Simulation summary

## half-Heusler niobium iron antimonide, free holes
r2SCAN with spin–orbit coupling results
remark: The undoped crystal's own electrons and holes change the coefficient by 10 μV/K or more up to 10¹⁸ per cm³ at 600 K and up to 10¹⁹ at 900 K, and the second set's often at heavier doping and lower temperature too. Those values, of which some even have their sign reversed, hang on the gap, and on giving electrons and holes the same relaxation time. HSE06 gives these bands a gap of 1.25 eV
highest power factor over relaxation time (300 K): 34 ×10¹⁰ W/(m K² s)
highest power factor over relaxation time (600 K): 87 ×10¹⁰ W/(m K² s)
highest power factor over relaxation time (900 K): 130 ×10¹⁰ W/(m K² s)